HSE06@PBE run on HfO2 (P42/nmc), (100) surface, 7.2 Å film finished: ionisation energy = 7.10 eV